Calculations on K3BiTa2O9 [P-3m1] with DFT-r2SCAN yield an electron density of states mass of 0.75 m_e, an effective density of conduction states at 300 K of 1.6e+19 per cm³, a distance to the next conduction band of 2.42 eV, a hole mass of 2.0 m_e, a hole density of states mass of 7.7 m_e and an effective density of valence states at 300 K of 5.4e+20 per cm³.
Calculations on lead metagermanate [R-3, no. 148] with DFT-r2SCAN yield an electron density of states mass of 0.95 m_e, an effective density of conduction states at 300 K of 2.3e+19 per cm³, a distance to the next conduction band of 0.62 eV, a hole mass of 2.8 m_e, a hole density of states mass of 3.5 m_e and an effective density of valence states at 300 K of 1.6e+20 per cm³.
With r²SCAN+rVV10, we obtain for DyLaRb₂S₄ [P2/m, no. 10] an electron density of states mass of 0.97 m_e, an effective density of conduction states at 300 K of 2.4e+19 per cm³, a distance to the next conduction band of 0.05 eV, a hole mass of 1.1 m_e, a hole density of states mass of 1.6 m_e and an effective density of valence states at 300 K of 5.2e+19 per cm³.
With DFT-r2SCAN, we obtain for PbLa2F8 [C2/m] an electron density of states mass of 8.6 m_e, an effective density of conduction states at 300 K of 6.3e+20 per cm³, a distance to the next conduction band of 0.00 eV, a hole mass of 6.3 m_e, a hole density of states mass of 10 m_e and an effective density of valence states at 300 K of 7.9e+20 per cm³.
With r²SCAN+rVV10, we obtain for Br₂CuK [Cmcm, no. 63] an electron density of states mass of 0.33 m_e, an effective density of conduction states at 300 K of 4.7e+18 per cm³, a distance to the next conduction band of 1.75 eV, a hole mass of 2.4 m_e, a hole density of states mass of 3.2 m_e and an effective density of valence states at 300 K of 1.5e+20 per cm³.
With DFT-r2SCAN, we obtain for F₆OsPb [P-1, no. 2] an electron density of states mass of 18 m_e, an effective density of conduction states at 300 K of 1.9e+21 per cm³, a distance to the next conduction band of its spin of 0.00 eV, a hole mass of 14 m_e, a hole density of states mass of 12 m_e and an effective density of valence states at 300 K of 1.1e+21 per cm³.
With r²SCAN+rVV10, we obtain for CsCuCl3 [C2/m] an electron density of states mass of 3.4 m_e, an effective density of conduction states at 300 K of 1.6e+20 per cm³, a distance to the next conduction band of its spin of 0.14 eV, a distance to the conduction bottom of the other spin of 4.25 eV, a hole mass of 8.8 m_e and a hole density of states mass of 5.8 m_e.
Calculations on K3PrDy2O6 [C2/m] with DFT-r2SCAN yield an electron density of states mass of 1.4 m_e, an effective density of conduction states at 300 K of 4e+19 per cm³, a distance to the next conduction band of 0.70 eV, a hole mass of 3.1 m_e, a hole density of states mass of 5.6 m_e and an effective density of valence states at 300 K of 3.3e+20 per cm³.
With DFT-r2SCAN, we obtain for H₂RbS₂Tl [I4/m, no. 87] an electron density of states mass of 0.32 m_e, an effective density of conduction states at 300 K of 4.5e+18 per cm³, a distance to the next conduction band of 0.92 eV, a hole mass of 1.0 m_e, a hole density of states mass of 1.2 m_e and an effective density of valence states at 300 K of 3.3e+19 per cm³.
With DFT-r2SCAN, we obtain for Cl₃La₃O₆U [P6₃/m, no. 176] an electron density of states mass of 5.8 m_e, an effective density of conduction states at 300 K of 3.5e+20 per cm³, a distance to the next conduction band of 0.00 eV, a hole mass of 1.8 m_e, a hole density of states mass of 1.6 m_e and an effective density of valence states at 300 K of 5e+19 per cm³.
With r²SCAN+rVV10, we obtain for BeCl₃In [C2/m, no. 12] an electron density of states mass of 0.58 m_e, an effective density of conduction states at 300 K of 1.1e+19 per cm³, a distance to the next conduction band of 0.58 eV, a hole mass of 1.3 m_e, a hole density of states mass of 2.2 m_e and an effective density of valence states at 300 K of 8e+19 per cm³.
With r²SCAN+rVV10, we obtain for KInBr4 [Pnna] an electron density of states mass of 0.45 m_e, an effective density of conduction states at 300 K of 7.5e+18 per cm³, a distance to the next conduction band of 0.26 eV, a hole mass of 6.4 m_e, a hole density of states mass of 6.5 m_e and an effective density of valence states at 300 K of 4.2e+20 per cm³.
With DFT-r2SCAN, we obtain for Ba₃IrLiO₉Ru [P6₃mc, no. 186] an electron density of states mass of 3.2 m_e, an effective density of conduction states at 300 K of 1.4e+20 per cm³, a distance to the next conduction band of its spin of 0.00 eV, a distance to the conduction bottom of the other spin of 0.78 eV, a hole mass of 3.6 m_e and a hole density of states mass of 4.5 m_e.
With r²SCAN+U, we obtain for F₆MgNiZn [P-31c, no. 163] an electron density of states mass of 33 m_e, an effective density of conduction states at 300 K of 4.8e+21 per cm³, a distance to the next conduction band of its spin of 0.01 eV, a hole mass of 7.9 m_e, a hole density of states mass of 17 m_e and an effective density of valence states at 300 K of 1.7e+21 per cm³.
With r²SCAN+rVV10, we obtain for KSnVSe4 [Pm] an electron density of states mass of 3.4 m_e, an effective density of conduction states at 300 K of 1.6e+20 per cm³, a distance to the next conduction band of its spin of 0.42 eV, a hole mass of 0.96 m_e, a hole density of states mass of 3.0 m_e and an effective density of valence states at 300 K of 1.3e+20 per cm³.
With DFT-r2SCAN, we obtain for Ca2VN3 [C2/c] an electron density of states mass of 4.7 m_e, an effective density of conduction states at 300 K of 2.5e+20 per cm³, a distance to the next conduction band of 0.00 eV, a hole mass of 1.5 m_e, a hole density of states mass of 2.4 m_e and an effective density of valence states at 300 K of 9.5e+19 per cm³.
Calculations on F₇NbRb₂ [C2/c, no. 15] with DFT-r2SCAN yield an electron density of states mass of 20 m_e, an effective density of conduction states at 300 K of 2.2e+21 per cm³, a distance to the next conduction band of 0.00 eV, a hole mass of 37 m_e, a hole density of states mass of 27 m_e and an effective density of valence states at 300 K of 3.5e+21 per cm³.
With DFT-r2SCAN, we obtain for triclinic magnesium pyrovanadate an electron density of states mass of 10 m_e, an effective density of conduction states at 300 K of 8.5e+20 per cm³, a distance to the next conduction band of 0.01 eV, a hole mass of 8.0 m_e, a hole density of states mass of 7.6 m_e and an effective density of valence states at 300 K of 5.3e+20 per cm³.
Calculations on BaPt₂S₄ [P2₁/m, no. 11] with DFT-r2SCAN yield an electron density of states mass of 1.5 m_e, an effective density of conduction states at 300 K of 4.7e+19 per cm³, a distance to the next conduction band of 0.48 eV, a hole mass of 1.5 m_e, a hole density of states mass of 4.3 m_e and an effective density of valence states at 300 K of 2.2e+20 per cm³.
Calculations on As₃InSr₃ [Pnma, no. 62] with r²SCAN+rVV10 yield an electron density of states mass of 0.64 m_e, an effective density of conduction states at 300 K of 1.3e+19 per cm³, a distance to the next conduction band of 0.00 eV, a hole mass of 0.52 m_e, a hole density of states mass of 0.67 m_e and an effective density of valence states at 300 K of 1.4e+19 per cm³.
Calculations on Sr3GdRhO6 [R-3c] with DFT-r2SCAN yield an electron density of states mass of 12 m_e, an effective density of conduction states at 300 K of 1.1e+21 per cm³, a distance to the next conduction band of its spin of 0.00 eV, a distance to the conduction bottom of the other spin of 0.01 eV, a hole mass of 3.4 m_e and a hole density of states mass of 3.0 m_e.
With r²SCAN+rVV10, we obtain for C6HCl6N [Pbcm] an electron density of states mass of 7.0 m_e, an effective density of conduction states at 300 K of 4.7e+20 per cm³, a distance to the next conduction band of 0.00 eV, a hole mass of 2.2 m_e, a hole density of states mass of 3.7 m_e and an effective density of valence states at 300 K of 1.8e+20 per cm³.
Calculations on K3Ca2PaTe6 [C2/m] with r²SCAN+rVV10 yield an electron density of states mass of 24 m_e, an effective density of conduction states at 300 K of 2.9e+21 per cm³, a distance to the next conduction band of 0.12 eV, a hole mass of 2.0 m_e, a hole density of states mass of 3.3 m_e and an effective density of valence states at 300 K of 1.5e+20 per cm³.
Calculations on niobium dioxide [I4₁/a, no. 88] with DFT-r2SCAN yield an electron density of states mass of 1.1 m_e, an effective density of conduction states at 300 K of 2.8e+19 per cm³, a distance to the next conduction band of 0.04 eV, a hole mass of 4.0 m_e, a hole density of states mass of 9.1 m_e and an effective density of valence states at 300 K of 6.9e+20 per cm³.